First-principles data

Compound; Symmetry; System; Functional; Distance from the C atom to its nearest neighbour, O (charge 0) [Å]
ZrO2; P42/nmc; interstitial C; DFT (r2SCAN); 1.43